With PET-OMAD-S (machine-learned potential), we obtain for GaIn$_{2}$SeTe$_{2}$ (P3m1, trigonal) a Hill shear modulus of 18.51 GPa, an E$_{VRH}$ of 49.10 GPa, an elastic constant C$_{11}$ of 73.39 GPa, an elastic constant C$_{12}$ of 35.74 GPa, an elastic constant C$_{13}$ of 35.74 GPa and an elastic constant C$_{33}$ of 64.18 GPa.